Calculations on Be2Si2C3 [R3m, rhombohedral] with DFT-HSE06 yield a cell volume per atom of 9.0 Å^3/atom.

With DFT-r2SCAN, we obtain for IrSbTe [P213] a computed minimum direct band gap of 1.29 eV.

Calculations on Ba4Zn4Sn19 [I-43m, cubic] with r2SCAN+rVV10 yield a density ρ of 6.21 g/cc, an E_compound − E_competing phases of -3 meV/atom and a cohesive energy per atom of 3.36 eV/atom.

Calculations on SnOF2 [C2/c, monoclinic] with DFT-r2SCAN yield a cell volume per atom of 13.6 Å^3/atom.

With DFT-HSE06, we obtain for Mg4BeSe5 [I-4, tetragonal] a computed band gap of 3.79 eV.

Calculations on an Ac2Ge2O7(010) slab [P-1, triclinic] with DFT-r2SCAN yield an ionisation energy of 6.69 eV.

With DFT-r2SCAN, we obtain for YScB2N4 [R-3m] a computed band gap of 2.72 eV.

Calculations on a HgBi2(0001) slab [P-3m1, trigonal] with r2SCAN+rVV10 yield a specific surface energy of 0.39 J m⁻².

Calculations on KNaPb2Mg2In2Se8 [C2/m, monoclinic] with DFT-r2SCAN yield a cell volume per atom of 25.1 Å^3/atom.

Calculations on a Cs3As4OCl6F7(111) slab [P1, triclinic] with DFT-r2SCAN yield a specific surface energy of 0.07 J m⁻².

Experimentally, La3S4 (I-43d) has a density of 5.44 g/cm³ (x-ray) and a cohesive energy of 971.2 kcal/mol, or 6.016 eV per atom. Calculations on La3S4 [Cmmm, orthorhombic] with DFT-r2SCAN yield a density ρ of 4.41 g/cc, an E_compound − E_competing phases of 97 meV/atom, a cohesive energy per atom of 5.76 eV/atom and a N(EF) of 0.32 per eV per atom.

Calculations on ZrNb2 [Fd-3m, cubic] with r2SCAN+D4 (remark: the magnetic order is undecided) yield a maximum on-site magnetic moment of 0.14 Bohr magnetons, a μ_0M_s of 0.08 T, an absolute spin polarisation at the Fermi level of 15 % and an E(lowest non-FM order) − E(FM) of 2 meV per magnetic atom.